| crystal | space group | functional | principal component of the electric field gradient at the cobalt site [×10²¹ V/m²] | cobalt electric field gradient (EFG) asymmetry parameter | absolute value of eQV_zz/h at the cobalt nucleus [MHz] | Co NQR frequency ν_NQR (highest line) [MHz] |
|---|---|---|---|---|---|---|
| TbCoSn₂ | P1̄, #2 | r²SCAN | -2.06 | 0.41 | 20.9 | 4.41 |